Task: estimate the one-shot HSE06 on r²SCAN+rVV10 orbitals and geometries result for an isolated slab with 6 metal-atom layers built from bulk P42/nmc HfO2 in the (110) orientation (indexed on a 3.6 × 3.6 × 5.2 Å cell, with 1 HCl taken up on each face per 26 Å² cell) (remark: not checked against measurements; the film left that phase as it relaxed, and what it became depends on the search; sensitive to the arrangement of H; the k-mesh can miss a band edge).
Answer: ionisation energy (mean of both faces) 8.41 eV, electron affinity (mean of both faces) 3.10 eV and calculated band gap (counting any surface states) 5.31 eV

Q: What does HSE06 + one-dimensional multiphonon theory give for a N_O center in Ga1 In1 O4 Zn1 (P2/m, #10) (with its cations ordered, on the O site with 2 Ga + 2 Zn neighbours at a mean 1.99 Å, net spin 2 μB at charge +1 and 1 μB at charge 0, in a metastable form at charge 0) (remark: one charge is never the lowest (negative U); other routes probably dominate; depends on where the coupling is taken; such values missed their lab check badly, and real capture can be far faster)?
A: The direct multiphonon capture cross-section at 300 K (electron capture at charge +1) is 3.8e-22 cm², the direct multiphonon capture cross-section at 150 K (electron capture at charge +1) is 4.2e-23 cm², the direct multiphonon capture cross-section at 450 K (electron capture at charge +1) is 2.9e-21 cm², the direct multiphonon capture coefficient at 300 K (electron capture at charge +1) is 8.8e-15 cm³/s and the activation energy of the capture cross-section near 300 K (electron capture at charge +1) is 0.12 eV.

Task: estimate the rev-vdW-DF2 result for CHC(O)CHC(C)O* → CC(O)CHC(C)O* + H* on Rh(211) (remark: this method missed its lab check).
Answer: activation barrier from the adsorbed reactant 0.54 eV

Q: What does PBEsol + Kubo-Greenwood give for randomly placed Ti atoms on Si sites in TiSi (Pnma) (3.1 per 100 lattice sites, or 6% of the Si sites, atoms at rest, averaged over directions) (remark: not checked against measurements; may be somewhat high, as the method gives the perfect crystal a resistivity too; the host has few or slow carriers, so it may be off severalfold; run without spin, though such a defect may be magnetic)?
A: The residual resistivity is 157 μΩ cm and the residual resistivity per defect concentration is 50 μΩ cm per % of sites.

Task: estimate the HSE06 result for interstitial N in beta-Si3N4 (P63/m) (in its lowest form at each charge) (remark: not checked against measurements).
Answer: relaxation volume (charge +1, Fermi level at the valence band top) 11.9 Å³, relaxation volume (charge +1, Fermi level at the conduction band bottom) 14.1 Å³, slope of the formation energy with tensile biaxial strain in the (001) plane (charge +1, Fermi level at the valence band top) -425 meV/%, slope of the formation energy with tensile strain under uniaxial stress along [100] (charge +1, Fermi level at the valence band top, minimum over orientations) -166 meV/% and slope of the formation energy with tensile strain under uniaxial stress along [100] (charge +1, Fermi level at the valence band top, maximum over orientations) -50 meV/%

Task: estimate the ωB97M-V//r²SCAN+rVV10 with a CCSD(T) cluster correction result for the etch step (*O)2SiF2 + HF(g) + H2O(g) → (*O)SiF3 + *OH + H2O(g) (HF breaking the Si-O back bond, with H2O as the proton's relay) on amorphous SiO2 with 4.1 OH per nm² (at a site where one Si atom starts bonded to F at 1.58, F at 1.58, O at 1.59, O at 1.61 Å, 1.45 nm² cell) (remark: r2SCAN+rVV10 missed its lab check on barriers; one patch of a glass that a learned potential made; one site of one small amorphous model; the reference surface relaxed to a lower form; the surface is metastable, as it has a lower form).
Answer: activation barrier (from the adsorbed state) 0.81 eV, transition-state energy (relative to the separated reactants) -0.32 eV and reverse barrier (from an intermediate) 0.66 eV

Q: What does r²SCAN give for a free-standing 0.76 nm thick (110) film of Cu (Fm-3m) (6 atomic layers, with 5.5 F atoms/nm² adsorbed in an ordered layer on the top face)?
A: The relaxed interlayer spacing (layers 1 and 2 from the top) is 1.247 Å, the relaxed interlayer spacing (layers 2 and 3 from the top) is 1.236 Å and the relaxed interlayer spacing (layers 3 and 4 from the top) is 1.276 Å.

Task: estimate the harmonic transition-state theory on RPBE//rev-vdW-DF2 result for the conversion of adsorbed MoF6 and adsorbed zinc into adsorbed MoF5 and adsorbed ZnF on Mo(110) (remark: only an estimate, as no saddle converged; further bonds break past the saddle).
Answer: log10 of the backward rate constant in s⁻¹ (300 °C, per site at unit coverages) -0.4

Task: estimate the HSE06 (relaxed in HSE06) + transition-state theory with r²SCAN prefactors result for an O vacancy in amorphous In-Ga-Zn oxide (In:Ga:Zn = 3:1:2) (mean over samples) (remark: a learned potential made the glass; not checked against measurements).
Answer: activation energy of the defect's diffusivity (charge +2, 100 to 400 °C) 1.46 eV

Q: What does PBE0-D3(BJ)/SMD//B3LYP-D4 give for aqueous silicon–hydrogen bond oxidation in the SiH(SiH3)2–H cluster model of Si with Br2 as the oxidizer (3 further explicit waters, etchant at 1 mol/L, one-step oxidation) (remark: this method missed its lab check)?
A: The Gibbs energy of the reactant complex relative to the separated reactants (25 °C) is 25.0 kJ/mol and the Gibbs energy of the product complex relative to the separated reactants (25 °C) is -222.6 kJ/mol.

Q: What does rev-vdW-DF2 give for the band of the bend of OH bonded to two Al (the 3rd highest in wavenumber of 4 such; 4 modes per cell) at the reacting site after the step O-H* + O-MoF5* → (O)2MoF4* + HF (earlier: MoF6 binds at O-H and loses F as HF) on hydroxylated α-Al2O3(0001) with a bridging OH density of 15.3 nm⁻² (1.4 nm² cell) (remark: not checked against measurements; the product may have lower forms)?
A: The infrared intensity (per cell, field normal to the surface) is 110 km/mol.

Task: estimate the r²SCAN+rVV10 on rescaled rev-vdW-DF2 geometries result for substitutional I at a site 3.0 Å below the Ru(10-10) surface (remark: the same calculation in rev-vdW-DF2 missed its lab check on pure metals).
Answer: substitution energy (I taken from gaseous HI minus ½ H2, Ru returned to solid Ru) 4.15 eV and segregation energy (from the like site 4.6 Å deep, negative if this site is favored) 0.19 eV

Q: What does LAK on r²SCAN geometries give for an O atom (bonded to 3 Ga; 3.50 Å from the defect) at interstitial H (charge -1; as a hydroxyl; nearest metals Ga at 2.5 Å, Ga at 2.6 Å, Ga at 2.6 Å, Ga at 2.7 Å and Ga at 3.0 Å) in amorphous Ga2O3 (a-Ga2O3) (remark: such values missed their lab check; a learned potential made the glass; metals trap two of the electrons, and in HSE06 such forms are almost never as stable as charge +1)?
A: The quadrupole coupling C_Q of ¹⁷O is 4.84 MHz.

Task: estimate the CCSD(T)//ωB97X-D3(BJ) result for the gas-phase dissociation Cu(CNMe) → Cu + CNMe (CNMe: methyl isocyanide) (remark: not checked against measurements).
Answer: bond dissociation energy at 0 K 0.84 eV

Q: What does r²SCAN give for an H atom (of a hydroxyl; nearest O at 0.979 and 1.90 Å; its O has Ga at 1.82 Å (which has 4 O), Ga at 1.97 Å (6 O)) at interstitial H (charge +1; as a hydroxyl; nearest metals Ga at 2.3 Å, Ga at 2.4 Å, Ga at 2.5 Å, Ga at 2.5 Å and Ga at 3.1 Å) in a-Ga-Zn-O (cation ratio Ga:Zn = 5:1) (remark: such values missed their lab check, which had only other elements; a learned potential made the glass)?
A: The quadrupole coupling C_Q of ²H is 0.241 MHz and the field-gradient asymmetry η is 0.11.

Task: estimate the one-shot HSE06 on r²SCAN+rVV10 orbitals and geometries result for a Pca2_1 ZrO2 (011) slab in vacuum (4 cation layers) (polar axis c, bare, faces named by its polarization as cut) (remark: not checked against measurements; the film left that phase as it relaxed, and what it became depends on the search).
Answer: excess energy per surface area (mean of both faces, relative to the crystal) 1.071 J/m² and energy relative to the bulk monoclinic (P21/c) phase 694.5 meV per cation